With rev-vdW-DF2, we obtain for adsorbed CH3C(CH3)NH on Mo(111) (remark: this method missed its lab check) an adsorption energy (negative if bound) of -2.09 eV and a formation energy (against CH4(g), NH3(g) and H2(g)) of 1.04 eV.
With HSE06-D3//r2SCAN+rVV10, we obtain for H2S adsorbed on silicon (100)-(2×1) terminated with one H per dimer atom (adsorbed as the whole molecule, 0.85 per square nanometre) (remark: not checked against measurements) an adsorption energy (negative if bound) of -0.27 eV.